Simulation summary

HSE06 run on FeP2S6V in C2, No. 5, +2% biaxial strain in the (001) plane, other dimensions held (remark: doubtful: it includes the strain energy of another functional's geometry) finished: strain energy Es = 4.629 meV atom⁻¹